First-principles data

According to DFT-r2SCAN, hexagonal HfCu₂ in P6/mmm (+0.75% biaxial strain parallel to (0001)) has a cell volume per atom of 14.9 Å^3/atom. At the DFT-HSE06 level, V2Ir3In in P4/mmm shows a cell volume per atom of 14.5 Å^3/atom. At the BEEF-vdW level, tetragonal HfCo₂Ag in P4/mmm shows a lowest optical phonon frequency at Γ (imaginary shown as negative) of 114.7 cm^-1. At the r2SCAN+rVV10 level, trigonal InAl₃N₃Sb in P3m1 shows a lowest optical phonon frequency at Γ (imaginary shown as negative) of 26.63 cm^-1. At the PET-OMat-S (machine-learned potential) level, monoclinic BaSb₂Bi in C2/m shows a compression modulus of 27 GPa. At the LAK level, trigonal RuCo₂Ag in P3m1 (P = 9 GPa) (remark: doubtful: the run may have ended in a false, metastable or unconverged electronic or spin state) shows a net spin moment of 1.10 μ_B/atom. According to AM05, NiAs-type magnesium telluride in P6₃/mmc (-3% biaxial strain parallel to (11-20)) (remark: without LO-TO splitting) has a highest phonon wavenumber at q = 0 (without LO–TO splitting) of 322 cm^-1. According to PBEsol+D3, hexagonal BCl₃ (boron(III) chloride) in P6₃/m (P = 3 GPa) (remark: without LO-TO splitting) has a highest phonon wavenumber at q = 0 (without LO–TO splitting) of 942 cm^-1. According to BEEF-vdW, tetragonal Nb₂CoIr in P4/mmm has a near-Fermi-level density of states (DOS, window half-width ≈ 0.4 eV) of 1.031 states/eV per atom, a highest Γ-point phonon frequency of the simulation cell of 258.6 cm^-1 and a ΔH_mix relative to NbIr (P4/mmm) and NbCo (P4/mmm) of 4.785 meV atom⁻¹. According to PBEsol+DMFT, FeCo2Ga in Fm-3m (+2.4% biaxial strain in the (001) plane, other dimensions held) has a maximum PM-phase persistent d-shell moment of 2.628 μB and a maximum short-time (τ = 0) d-shell moment of 2.822 μB. According to DFT-HSE06, orthorhombic Pb₄CdTe₅ in Immm has a calculated Eg (direct) of 1.320 eV. At the DFT-PBEsol level, orthorhombic La₂PdIrGa₄ in Amm2 (remark: without LO-TO splitting) shows a highest phonon wavenumber at q = 0 (without LO–TO splitting) of 209 cm^-1. At the HSE06+D3 level, orthorhombic ordered LuSBr₀.₅I₀.₅ in Pmm2 shows a cell volume per atom of 31.3 Å^3/atom. According to LAK, cubic ScPdCoGa in F-43m (remark: not the ground state) has a near-Fermi-level density of states (DOS, window half-width ≈ 0.2 eV) of 0.336 states/eV per atom, a ⟨vF⟩ of 5.691 10⁵ m/s, a spin polarization near the Fermi level of 35.43 % and a largest local magnetic moment (spin contribution) of 1.638 μB. According to DFT-PBEsol, orthorhombic MoPt₂ in Immm (-1% uniaxial deformation along [010]) (remark: without LO-TO splitting) has a highest phonon wavenumber at q = 0 (without LO–TO splitting) of 189 cm^-1. At the SevenNet-0+D3(BJ) (machine-learned potential) level, rhombohedral ZnSeSC₂O₆F₆ in R3 shows a compression modulus of 16 GPa.